Calculated properties

| Formula | Space group | Case | Theory | Computed band gap [eV] |
|---|---|---|---|---|
| CaAg2SiS4 | I222 | - | r2SCAN+D3(BJ) | 0.9 |
| tristrontium dinitride | C2/m, monoclinic | - | HSEsol | 1.6 |
| Be2C3 | Pnnm, orthorhombic | +1.2% strain applied along the [010] axis | DSH | 2.0 |
| YHf2Al6 | P6/mmm, hexagonal | - | DFT-HSE06 | 0.0 |